Relaxed structures from a DFT study of these cases:
- (1-ethyl-1,4-cyclohexadiene)(ethylbenzene)ruthenium adsorbed on a full inhibitor layer of acetic acid (bound by AcOH → C2H3O2* + ½ H2; 6.7 per nm²) on bare Cu(111)
- the reaction [C2H3O2]* + Ru(PhEt)(Et-chd) → [C2H3O2]Ru(PhEt)* + Et-chd (Ru(PhEt)(Et-chd) = (1-ethyl-1,4-cyclohexadiene)(ethylbenzene)ruthenium) at a full inhibitor layer of acetic acid (bound by AcOH → C2H3O2* + ½ H2; 6.7 per nm²) on bare Cu(111)
- the reaction Ru(PhEt)(Et-chd) → Ru(PhEt)* + Et-chd* (Ru(PhEt)(Et-chd) = (1-ethyl-1,4-cyclohexadiene)(ethylbenzene)ruthenium) at a full inhibitor layer of acetic acid (bound by AcOH → C2H3O2* + ½ H2; 6.7 per nm²) on bare Cu(111)
- (1-ethyl-1,4-cyclohexadiene)(ethylbenzene)ruthenium adsorbed on a full inhibitor layer of acetic acid (bound by AcOH → C2H3O2* + ½ H2; 6.7 per nm²), less one molecule per cell, on bare Cu(111)
- the reaction [C2H3O2]* + Ru(PhEt)(Et-chd) → [C2H3O2]Ru(PhEt)* + Et-chd (Ru(PhEt)(Et-chd) = (1-ethyl-1,4-cyclohexadiene)(ethylbenzene)ruthenium) at a full inhibitor layer of acetic acid (bound by AcOH → C2H3O2* + ½ H2; 6.7 per nm²), less one molecule per cell, on bare Cu(111)
- the reaction Ru(PhEt)(Et-chd) → Ru(PhEt)* + Et-chd* (Ru(PhEt)(Et-chd) = (1-ethyl-1,4-cyclohexadiene)(ethylbenzene)ruthenium) at a full inhibitor layer of acetic acid (bound by AcOH → C2H3O2* + ½ H2; 6.7 per nm²), less one molecule per cell, on bare Cu(111)

They can include metastable forms and reference structures, such as a clean host or a free molecule. Learned potentials proposed many of the starting structures, and made any amorphous part.

A slab (C34Cu108H49O18Ru), relaxed in r2SCAN+rVV10 with the first 54 atoms held:
210
Lattice="13.0813 0 0 -6.5407 11.3288 0 0 0 30" pbc="T T F"
Cu 2.907 0 6
Cu 7.267 0 6
Cu 11.628 0 6
Cu 0.727 1.259 6
Cu 5.087 1.259 6
Cu 9.448 1.259 6
Cu -1.454 2.518 6
Cu 2.907 2.518 6
Cu 7.267 2.518 6
Cu 0.727 3.776 6
Cu 5.087 3.776 6
Cu 9.448 3.776 6
Cu -1.454 5.035 6
Cu 2.907 5.035 6
Cu 7.267 5.035 6
Cu -3.634 6.294 6
Cu 0.727 6.294 6
Cu 5.087 6.294 6
Cu -1.454 7.553 6
Cu 2.907 7.553 6
Cu 7.267 7.553 6
Cu -3.634 8.811 6
Cu 0.727 8.811 6
Cu 5.087 8.811 6
Cu -5.814 10.07 6
Cu -1.453 10.07 6
Cu 2.907 10.07 6
Cu 1.454 0 8.056
Cu 5.814 0 8.056
Cu 10.174 0 8.056
Cu -0.727 1.259 8.056
Cu 3.634 1.259 8.056
Cu 7.994 1.259 8.056
Cu 1.454 2.518 8.056
Cu 5.814 2.518 8.056
Cu 10.174 2.518 8.056
Cu -0.727 3.776 8.056
Cu 3.634 3.776 8.056
Cu 7.994 3.776 8.056
Cu -2.907 5.035 8.056
Cu 1.454 5.035 8.056
Cu 5.814 5.035 8.056
Cu -0.727 6.294 8.056
Cu 3.634 6.294 8.056
Cu 7.994 6.294 8.056
Cu -2.907 7.553 8.056
Cu 1.454 7.553 8.056
Cu 5.814 7.553 8.056
Cu -5.087 8.811 8.056
Cu -0.727 8.811 8.056
Cu 3.634 8.811 8.056
Cu -2.907 10.07 8.056
Cu 1.454 10.07 8.056
Cu 5.814 10.07 8.056
Cu 6.526 1.235 10.05
Cu 13.065 0.017 10.108
Cu 2.178 1.254 10.148
Cu 10.914 1.25 10.118
Cu 4.347 2.499 10.135
Cu 8.743 2.492 10.057
Cu 2.154 3.742 10.091
Cu 10.907 3.744 10.099
Cu 6.534 3.76 10.052
Cu -0.026 4.988 10.106
Cu 4.363 5.025 10.085
Cu 8.718 5.015 10.139
Cu -2.207 6.266 10.144
Cu 2.167 6.297 10.073
Cu 6.513 6.266 10.093
Cu -0.036 7.527 10.07
Cu 8.727 7.538 10.093
Cu 2.19 8.8 10.091
Cu 6.513 8.806 10.067
Cu -4.346 10.056 10.11
Cu -0.022 10.064 10.081
Cu 4.341 10.061 10.148
Cu -2.193 11.297 10.134
Cu 2.184 11.314 10.144
Cu -0.021 2.503 10.191
Cu 4.35 7.548 10.17
Cu -2.194 8.776 10.178
Cu 7.292 2.497 11.982
Cu 2.917 5.051 12.012
Cu 7.218 7.53 12.018
Cu 0.692 8.783 12.01
Cu 7.261 10.05 12.035
Cu 7.25 0.01 12.109
Cu 9.441 1.235 12.124
Cu 5.115 1.253 12.119
Cu 9.424 3.742 12.103
Cu 5.118 3.763 12.104
Cu -1.486 4.954 12.114
Cu 7.239 4.998 12.117
Cu 0.714 6.271 12.052
Cu 5.077 11.325 12.137
Cu 0.752 1.231 12.173
Cu 2.952 2.563 12.2
Cu 0.747 3.774 12.17
Cu 5.054 6.296 12.206
Cu 9.369 6.263 12.2
Cu -1.445 7.481 12.199
Cu 2.856 7.532 12.181
Cu -3.68 8.781 12.195
Cu 5.097 8.802 12.191
Cu -1.442 9.994 12.184
Cu 2.84 10.05 12.212
Cu -3.608 11.319 12.173
O 10.156 2.516 13.569
O 6.23 0.801 13.859
O 6.165 4.177 13.863
O 1.071 4.18 14.088
O -1.625 4.977 14.052
O -1.088 7.153 14.124
O 2.362 7.583 14.11
O -4.151 8.684 14.135
O 4.972 11.202 14.103
O 3.002 0.19 14.163
O 0.987 1.109 14.219
O 3.09 3.2 14.155
O 5.049 6.081 14.222
O 8.877 6.439 14.156
O 5.368 8.997 14.153
O 2.305 9.83 14.157
O -1.11 10.061 14.164
C 5.64 5.061 14.631
C -0.73 11.165 14.602
C 2.153 3.876 14.669
C -1.35 6.041 14.668
C -4.337 7.576 14.702
C 2.122 8.687 14.675
C 5.182 10.107 14.71
C 2.048 0.662 14.799
C 10.007 2.697 14.833
Cu -0.59 1.827 14.865
H 7.872 2.676 14.937
H 8.624 4.265 15.006
C 8.719 3.229 15.351
O 10.938 2.462 15.641
H 0.436 8.448 15.892
H 2.463 5.476 15.998
C 1.504 8.631 16.045
C 5.803 0.104 16.076
C 2.315 4.395 16.072
C 5.798 4.835 16.109
C 8.274 7.601 16.133
H 7.181 7.652 16.112
C -1.314 5.991 16.169
C 5.252 10.151 16.211
C 2.133 0.734 16.295
H 5.189 0.987 16.26
H 5.575 3.794 16.345
H 6.817 0.339 16.403
H 8.707 3.203 16.44
H 6.842 5.015 16.373
H -1.849 5.121 16.544
H -0.27 5.917 16.481
H 6.305 10.22 16.504
H 2.822 1.54 16.555
H 3.17 3.947 16.571
H 1.402 4.212 16.64
H -1.72 6.915 16.582
H 1.913 7.803 16.624
H -4.43 8.484 16.646
H 4.857 9.226 16.628
H 1.627 9.572 16.576
H -1.122 10.581 16.632
H 4.726 11.021 16.605
H 1.164 0.944 16.746
H 5.162 5.51 16.676
H 8.575 6.697 16.66
H -3.99 11.132 16.679
H 8.857 0.383 17.544
H 10.469 3.475 17.817
H 7.421 2.349 18.121
H 3.311 9.669 18.201
H -0.617 2.169 18.39
C 8.616 0.589 18.582
H 8.497 4.784 18.594
H -2.828 6.596 18.695
C 7.796 1.709 18.911
C 10.769 3.396 18.855
H 5.359 10.73 19.149
C -0.945 2.84 19.188
H 8.683 7.206 19.236
H -0.156 3.601 19.331
C 3.386 9.856 19.273
H 5.361 8.98 19.434
C 8.966 5.066 19.545
C -3.595 6.504 19.466
C 2.589 11.091 19.596
C 4.856 9.918 19.676
H 2.908 9.005 19.77
C 10.069 4.097 19.869
Ru 9.655 1.982 20.043
C 7.399 1.945 20.253
H 8.185 5.012 20.312
C 11.774 2.059 20.433
H -3.149 6.806 20.416
H 6.732 2.767 20.484
H 12.283 1.13 20.664
H 4.968 10.096 20.747
C 8.87 0.125 20.949
C -2.298 4.22 21.203
H -1.413 4.881 21.193
C 7.96 1.172 21.279
C 11.081 2.76 21.452
H 2.775 10.869 21.746
H 10.094 4.607 21.96
H 7.719 1.373 22.315
H 11.045 2.363 22.462

A slab (C26Cu108H37O18Ru), relaxed in r2SCAN+rVV10 with the first 54 atoms held:
190
Lattice="13.0813 0 0 -6.5407 11.3288 0 0 0 30" pbc="T T F"
Cu 2.907 0 6
Cu 7.267 0 6
Cu 11.628 0 6
Cu 0.727 1.259 6
Cu 5.087 1.259 6
Cu 9.448 1.259 6
Cu -1.454 2.518 6
Cu 2.907 2.518 6
Cu 7.267 2.518 6
Cu 0.727 3.776 6
Cu 5.087 3.776 6
Cu 9.448 3.776 6
Cu -1.454 5.035 6
Cu 2.907 5.035 6
Cu 7.267 5.035 6
Cu -3.634 6.294 6
Cu 0.727 6.294 6
Cu 5.087 6.294 6
Cu -1.454 7.553 6
Cu 2.907 7.553 6
Cu 7.267 7.553 6
Cu -3.634 8.811 6
Cu 0.727 8.811 6
Cu 5.087 8.811 6
Cu -5.814 10.07 6
Cu -1.453 10.07 6
Cu 2.907 10.07 6
Cu 1.454 0 8.056
Cu 5.814 0 8.056
Cu 10.174 0 8.056
Cu -0.727 1.259 8.056
Cu 3.634 1.259 8.056
Cu 7.994 1.259 8.056
Cu 1.454 2.518 8.056
Cu 5.814 2.518 8.056
Cu 10.174 2.518 8.056
Cu -0.727 3.776 8.056
Cu 3.634 3.776 8.056
Cu 7.994 3.776 8.056
Cu -2.907 5.035 8.056
Cu 1.454 5.035 8.056
Cu 5.814 5.035 8.056
Cu -0.727 6.294 8.056
Cu 3.634 6.294 8.056
Cu 7.994 6.294 8.056
Cu -2.907 7.553 8.056
Cu 1.454 7.553 8.056
Cu 5.814 7.553 8.056
Cu -5.087 8.811 8.056
Cu -0.727 8.811 8.056
Cu 3.634 8.811 8.056
Cu -2.907 10.07 8.056
Cu 1.454 10.07 8.056
Cu 5.814 10.07 8.056
Cu 6.498 1.239 10.059
Cu 10.898 1.237 10.08
Cu 0.02 2.496 10.128
Cu 8.731 2.47 10.063
Cu 2.155 3.74 10.093
Cu -2.172 3.777 10.077
Cu 6.526 3.755 10.057
Cu -0.022 5.015 10.136
Cu 4.365 5.023 10.088
Cu 8.691 5.029 10.081
Cu -2.201 6.284 10.119
Cu 2.147 6.283 10.098
Cu 6.524 6.285 10.119
Cu 4.348 7.531 10.142
Cu -4.365 7.56 10.102
Cu -0.007 7.55 10.092
Cu -2.188 8.807 10.143
Cu 2.185 8.782 10.086
Cu 6.537 8.793 10.143
Cu 4.348 10.04 10.09
Cu -0.025 10.052 10.079
Cu -6.515 11.302 10.128
Cu 2.188 11.309 10.093
Cu 2.179 1.25 10.162
Cu 4.341 2.499 10.155
Cu -4.371 10.055 10.183
Cu -2.21 11.316 10.155
Cu 7.272 0.031 12.028
Cu 7.308 2.465 12.014
Cu 9.422 3.721 12.033
Cu 2.904 5.022 12.018
Cu 11.601 2.504 12.062
Cu 5.112 3.768 12.116
Cu 7.262 4.939 12.103
Cu 9.39 6.236 12.113
Cu 0.689 6.282 12.136
Cu -1.437 7.526 12.116
Cu 7.261 7.503 12.14
Cu 0.737 8.841 12.076
Cu 5.039 8.811 12.143
Cu 2.885 10.059 12.111
Cu 5.072 11.318 12.054
Cu 2.891 0.011 12.208
Cu 0.671 1.248 12.201
Cu 9.459 1.247 12.199
Cu 5.131 1.271 12.189
Cu 2.916 2.555 12.21
Cu 0.689 3.781 12.188
Cu -1.564 4.968 12.186
Cu 5.062 6.297 12.185
Cu 2.862 7.472 12.163
Cu -3.585 8.78 12.189
Cu 7.246 10.002 12.245
Cu -1.419 10.072 12.173
O 1.737 9.546 13.814
O 6.264 4.243 13.854
O 8.237 6.719 13.905
O -0.413 7.021 13.87
O 9.941 0.865 14.148
O 5.553 1.123 14.129
O 3.046 3.245 14.119
O 1.036 4.249 14.104
O 4.822 9.251 14.056
O -1.158 10.21 14.117
O 2.743 0.176 14.151
O 0.746 1.205 14.167
O -1.743 5.25 14.192
O 5.164 6.161 14.203
O 2.55 7.492 14.162
O -3.435 8.439 14.167
O 7.016 9.646 14.232
H 8.826 3.245 14.418
C 5.752 5.141 14.615
C -1.029 6.185 14.619
C -4.18 7.55 14.623
C 2.126 8.589 14.578
C 1.751 0.69 14.732
C 2.123 3.922 14.657
C 5.866 9.491 14.724
C -1.068 11.32 14.697
H 7.525 2.16 14.914
C 9.532 1.378 15.199
C 8.528 2.511 15.18
H 2.634 5.491 15.955
C 2.021 8.855 16.049
H 8.48 3.214 16.086
C 2.354 4.437 16.053
C 5.904 4.906 16.091
C -0.878 6.397 16.097
C 8.761 7.397 16.112
C 1.797 0.727 16.237
C 5.688 9.613 16.213
C -1.005 11.324 16.201
H 5.633 3.873 16.314
H 6.958 5.033 16.35
H 0.185 6.44 16.335
H -1.31 7.368 16.349
H 0.967 9.002 16.294
H 2.547 9.785 16.276
O 9.896 0.975 16.362
H 9.153 6.419 16.406
H 7.702 7.424 16.371
H 5.09 10.508 16.405
H 6.565 0.204 16.516
H 2.494 1.514 16.533
H 3.16 3.897 16.543
H 4.907 0.797 16.587
H 1.435 4.374 16.635
H 2.431 8.032 16.631
H -3.785 8.187 16.634
H 5.123 8.753 16.578
H -1.32 10.362 16.603
H -4.357 11.109 16.615
H 0.814 0.943 16.651
H -1.364 5.603 16.66
H 5.299 5.605 16.665
H 6.645 9.69 16.723
Ru 8.778 2.159 17.598
H 6.229 3.244 18.718
H 8.148 4.81 18.802
C 7.21 2.867 18.977
C 8.311 3.763 19.03
H 11.295 0.403 19.087
H 6.568 0.795 19.165
C 7.402 1.485 19.213
H -1.137 2.031 19.165
C 9.62 3.303 19.317
H 10.456 3.991 19.34
C 8.72 1.013 19.422
C 9.842 1.905 19.449
H 2.365 11.275 19.486
C 11.225 1.351 19.628
C 11.567 1.142 21.104
H 12.567 0.72 21.216
H 10.857 0.461 21.577
H 11.534 2.087 21.65

A slab (C26Cu108H37O18Ru, net moment 1 μB), relaxed in r2SCAN+rVV10 with the first 54 atoms held:
190
Lattice="13.0813 0 0 -6.5407 11.3288 0 0 0 30" pbc="T T F"
Cu 2.907 0 6
Cu 7.267 0 6
Cu 11.628 0 6
Cu 0.727 1.259 6
Cu 5.087 1.259 6
Cu 9.448 1.259 6
Cu -1.454 2.518 6
Cu 2.907 2.518 6
Cu 7.267 2.518 6
Cu 0.727 3.776 6
Cu 5.087 3.776 6
Cu 9.448 3.776 6
Cu -1.454 5.035 6
Cu 2.907 5.035 6
Cu 7.267 5.035 6
Cu -3.634 6.294 6
Cu 0.727 6.294 6
Cu 5.087 6.294 6
Cu -1.454 7.553 6
Cu 2.907 7.553 6
Cu 7.267 7.553 6
Cu -3.634 8.811 6
Cu 0.727 8.811 6
Cu 5.087 8.811 6
Cu -5.814 10.07 6
Cu -1.453 10.07 6
Cu 2.907 10.07 6
Cu 1.454 0 8.056
Cu 5.814 0 8.056
Cu 10.174 0 8.056
Cu -0.727 1.259 8.056
Cu 3.634 1.259 8.056
Cu 7.994 1.259 8.056
Cu 1.454 2.518 8.056
Cu 5.814 2.518 8.056
Cu 10.174 2.518 8.056
Cu -0.727 3.776 8.056
Cu 3.634 3.776 8.056
Cu 7.994 3.776 8.056
Cu -2.907 5.035 8.056
Cu 1.454 5.035 8.056
Cu 5.814 5.035 8.056
Cu -0.727 6.294 8.056
Cu 3.634 6.294 8.056
Cu 7.994 6.294 8.056
Cu -2.907 7.553 8.056
Cu 1.454 7.553 8.056
Cu 5.814 7.553 8.056
Cu -5.087 8.811 8.056
Cu -0.727 8.811 8.056
Cu 3.634 8.811 8.056
Cu -2.907 10.07 8.056
Cu 1.454 10.07 8.056
Cu 5.814 10.07 8.056
Cu 6.499 1.239 10.056
Cu 10.896 1.238 10.08
Cu 0.019 2.496 10.13
Cu 8.732 2.47 10.062
Cu 2.154 3.74 10.092
Cu -2.171 3.778 10.077
Cu 6.526 3.756 10.056
Cu -0.024 5.015 10.136
Cu 4.364 5.024 10.086
Cu 8.691 5.029 10.082
Cu -2.2 6.285 10.119
Cu 2.147 6.283 10.095
Cu 6.525 6.285 10.12
Cu 4.35 7.533 10.141
Cu -4.365 7.561 10.102
Cu -0.007 7.551 10.093
Cu -2.188 8.809 10.145
Cu 2.186 8.783 10.085
Cu 6.537 8.795 10.145
Cu 4.349 10.039 10.09
Cu -0.026 10.052 10.08
Cu -6.514 11.304 10.128
Cu 2.189 11.308 10.093
Cu 2.178 1.251 10.164
Cu 4.34 2.499 10.152
Cu -4.371 10.057 10.183
Cu -2.209 11.316 10.156
Cu 7.273 0.031 12.024
Cu 7.31 2.465 12.009
Cu 9.421 3.719 12.033
Cu 2.904 5.021 12.016
Cu 11.597 2.501 12.065
Cu 5.114 3.769 12.112
Cu 7.262 4.94 12.106
Cu 9.389 6.238 12.112
Cu 0.687 6.281 12.134
Cu -1.438 7.527 12.118
Cu 7.262 7.503 12.141
Cu 0.736 8.841 12.075
Cu 5.04 8.811 12.145
Cu 2.886 10.057 12.111
Cu 5.069 11.321 12.051
Cu 2.893 0.015 12.207
Cu 9.46 1.244 12.209
Cu 0.67 1.25 12.21
Cu 5.132 1.275 12.187
Cu 2.915 2.557 12.207
Cu 0.686 3.782 12.189
Cu -1.567 4.968 12.189
Cu 5.061 6.296 12.182
Cu 2.862 7.47 12.155
Cu -3.586 8.784 12.185
Cu 7.244 10.008 12.245
Cu -1.419 10.076 12.182
O 1.738 9.53 13.818
O 6.279 4.258 13.867
O 8.209 6.754 13.929
O -0.433 7.024 13.88
O 5.598 1.149 14.124
O 3.052 3.27 14.112
O 1.031 4.253 14.109
O 4.829 9.237 14.064
O -1.137 10.236 14.128
O 2.764 0.193 14.15
O 9.833 0.845 14.212
O 0.766 1.222 14.18
O -1.758 5.247 14.204
O 5.136 6.153 14.2
O 2.546 7.471 14.153
O -3.439 8.46 14.163
O 7.015 9.684 14.237
H 9.061 3.376 14.422
C 5.744 5.148 14.618
C -1.044 6.185 14.628
C -4.191 7.583 14.63
C 2.127 8.568 14.575
C 5.532 0.019 14.697
C 1.775 0.706 14.736
C 2.124 3.937 14.654
C 5.869 9.505 14.727
H 7.612 2.422 14.805
C 8.619 2.679 15.149
C 9.487 1.439 15.233
H 8.483 3.386 16.04
H 2.624 5.507 15.955
C 2.03 8.825 16.049
C 2.357 4.45 16.052
C 5.896 4.932 16.099
C -0.888 6.396 16.107
C 8.769 7.443 16.124
C 5.669 0.024 16.199
C 1.834 0.735 16.242
C 5.687 9.636 16.217
H 5.675 3.89 16.335
H 0.176 6.416 16.344
H 0.975 8.95 16.303
H 2.541 9.763 16.276
O 9.804 1.041 16.42
H 6.94 5.119 16.362
H 9.181 6.473 16.417
H -1.3 7.375 16.361
H 7.712 7.457 16.396
H 5.08 10.527 16.402
H 6.733 0.089 16.453
H 2.554 1.502 16.536
H 3.171 3.917 16.536
H 5.169 0.898 16.616
H 1.442 4.375 16.638
H 2.46 8.006 16.621
H -3.78 8.243 16.632
H 5.131 8.774 16.589
H -1.279 10.436 16.623
H -4.339 11.104 16.608
H 0.86 0.969 16.668
H -1.389 5.61 16.669
H 5.254 5.607 16.661
H 6.643 9.729 16.726
Ru 8.936 2.45 17.59
H 8.577 5.268 18.551
H -0.822 2.346 18.805
H 6.59 3.819 18.872
C 8.716 4.244 18.879
H -2.195 4.374 18.898
H 11.545 0.753 18.97
C 7.577 3.417 19.061
C 10.024 3.738 19.059
C 10.203 2.357 19.336
C 11.573 1.752 19.414
C 7.733 2.062 19.426
H 6.871 1.419 19.543
C 9.045 1.534 19.527
H 9.184 0.47 19.686
H -0.008 1.235 20.897
C 12.076 1.674 20.857
H -0.958 2.667 21.307
H 11.411 1.062 21.469
